Calculated properties

We ran PBE on ScTaPb₂Ge₂ (C2) and found that its mean distance from Ge to its 10 nearest neighbours is 3.072 Å and its mean distance from Pb to its 10 nearest neighbours is 3.087 Å.

When CaCu₂O₂ (I4₁/amd) is calculated with r2SCAN, the lattice constant a is 5.241 Å, the lattice constant c is 9.547 Å, the density is 5.044 g/cm³, the mean distance to the nearest neighbour is 1.933 Å and the mean distance from Ca to its 2 nearest neighbours is 2.278 Å.

We ran r2SCAN+D3(BJ) on a neutral Hf vacancy (next to 3 S and 3 Se) in HfSSe (Cm) (27 atoms per supercell) and found that its mean outward shift of the defect site's first shell of neighbours is -0.266 Å and its largest shift of a host atom is 1.977 Å.

When a 2D sheet of 1T-SnSe₂ (3-layer stack) is calculated with PBEsol+D3, the electron affinity is 5.38 eV. In the lab, SnSe2 (P-3m1) shows an electron affinity of 5.18 eV (n-type).

When Eu incorporated on the Al sublattice in cubic AlAs (site fraction 1/27) is calculated with r2SCAN (remark: doubtful), the net spin moment of the cell is 7.017 μB and the largest spin moment on one atom is 6.533 μB.

When a 2D sheet of CdCl2-type CdBr₂ (R3̄m) (1-layer-thick film) is calculated with PBE+D3(BJ), the electron affinity is 3.90 eV.

We ran PBE on Ni substituting for Fe in NaFeO2 (C2/m) (1 in 8) (remark: doubtful: the moment doesn't fit the electron count, so bands are partly filled on this k-mesh) and found that its net spin moment of the cell is 2.965 μB and its largest spin moment on one atom is 3.549 μB.

When Rb₂N₂O₃S₃ (Pm) is calculated with AM05, the energy of formation is -0.61 eV per atom.

We ran PBEsol on La₂ScAlO₆ (R3̄) (remark: doubtful) and found that its hole mass (harmonic mean over directions) is 0.999 m_e.

When Sr₂HfO₄(010) surface (Pbam) (d_slab = 15.5 Å) is calculated with PBE0@PBE, the electron affinity is 0.91 eV.

We ran PBEsol on a neutral C-on-N antisite defect in Ti₄C₃N (R3̄m) (32 atoms per supercell) and found that its mean outward shift of the defect site's first shell of neighbours is -0.007 Å and its largest shift of a host atom is 0.014 Å.

We ran HSE03 on a 2D sheet of Hf₂Sn₂Se₃S₅ (Cm) (2-layer stack) and found that its calculated band gap is 0.28 eV.